| crystal | symmetry | case | functional | remark | substitution energy [eV] |
|---|---|---|---|---|---|
| Y3O4Cl | #63 | N_O (site 1 of 3), substituted fraction x = 1/16 | HSE06 | - | 5.70 |
| AgCu7 | #69 | Au_Cu (site 2 of 3), substituted fraction x = 1/28 | PBEsol | - | -0.16 |
| TiZnIn2 | P4/mmm | Ga substituting for Zn, 1 in 8 | optB88-vdW | doubtful: it includes the strain energy of another functional's geometry | 0.22 |
| Ti2W3N5 | #187 | C_N (site 2 of 3), substituted fraction x = 1/20 | PBEsol | - | 1.13 |
| FeGa3 | #136 | Sc_Ga (2-fold site), substituted fraction x = 1/24 | MACE-MPA-0 (machine-learned potential) | - | -0.41 |
| Hf4BC3 | #221 | F_B, substituted fraction x = 1/4 | r2SCAN | - | -4.43 |
| InGa2B2As5 | #160 | Si_B (site 2 of 2), substituted fraction x = 1/8 | LDA | doubtful: it includes the strain energy of another functional's geometry | -0.64 |
| CaAl3Ge | #1 | Y_Ca, substituted fraction x = 1/5 | MACE-MPA-0 (machine-learned potential) | doubtful | -0.08 |
| ordered In0.25Ga0.5Al0.25P | #82 | Cd_Al, substituted fraction x = 1/4 | PBEsol | - | 1.77 |
| L12 TiPt3 | #221 | As_Pt, substituted fraction x = 1/24 | MACE-MPA-0 (machine-learned potential) | - | 1.74 |
| LaIrAl6 | #123 | Ba_La, substituted fraction x = 1/4 | HSE06 | - | 1.29 |
| Ta2NbCN2 | #156 | B_N (next to 6 Ta), substituted fraction x = 1/8 | PBEsol | - | 3.57 |